r2SCAN+rVV10 predicts that Ga2NSc6 (Fm-3m, #225) has a DOS within ~0.2 eV of E_F of 0.896 states/eV per atom.

DFT-LDA predicts that Ag2AuIn2 (Fmm2, #42) has a DOS within ~0.4 eV of E_F of 0.301 states/eV per atom.

HSE06 hybrid DFT predicts that La substituting for Ca in CaY2ZrAs4 (P2/m) (1 in 4) has a DOS within ~0.4 eV of E_F of 0.118 states/eV per atom.

r2SCAN meta-GGA gives AlGaPZr6 (P-6, #174) a volume of 20.2 A^3/atom.

rMS-RPBEl predicts that neutral C_i in B6HfSc2 (P6/mmm, #191) (supercell of 27 atoms) has a DOS within ~0.4 eV of E_F of 0.205 states/eV per atom.

r2SCAN meta-GGA predicts that a sheet of HfTeSe4 (C2/m) (2 layers) has an ionization energy of 5.66 eV.

DFT (PBEsol) gives KS2Ti (R3m, #160) an enthalpy of formation of -1.42 eV/atom.

HSE06 hybrid DFT predicts that Ir substituting for Pt in Pt2Al (Fm-3m) (1 in 16) has a ΔE_sub of 1.16 eV.

HSEsol predicts that a (010) slab of BiCoZr3 (P21/m, #11) (7.9 Å thick film) has a work function of 3.65 eV.

r2SCAN meta-GGA gives a (010)-oriented slab of IrTi (~8 Å thick ({110} of the parent tetragonal lattice), outermost Ir replaced by Pt) a DOS within ~0.2 eV of E_F of 1.132 states/eV per atom.

rVV10 gives a nanosheet of Cl2F2La2Se (R-3m, #166) (2 monolayers) a CBM effective mass of 0.83 m0.

r2SCAN meta-GGA predicts that Mo_Bi in BiCa2O4 (I41/amd, #141) (1/4 substitution) has a lattice parameter a of 6.757 Å, a c-axis lattice parameter of 9.637 Å, an average distance from the dopant site to its 4 nearest neighbors of 1.783 Å and a ΔV_atom/V_atom of 1.005 %.